Simulation summary

With HSE06 (partly with r2SCAN force constants) + Boltzmann transport (3- and 4-phonon scattering), we obtain for zinc blende SiC (remark: only informally compared with measurements) a κ$_L$ (300 K, isotopically pure) of 640 W/m-K.